Simulation summary

rev-vdW-DF2 gives PtS2SnTe2 (space group No. 10) (+2.4% biaxial strain in the (001) plane) a lattice constant a of 5.886 Å, a lattice constant b of 4.026 Å, a lattice constant c of 6.586 Å, a density of 6.793 g/cm³, a mean distance to the nearest neighbour of 2.562 Å and a shortest distance from Pt to its first shell of neighbours of 2.411 Å.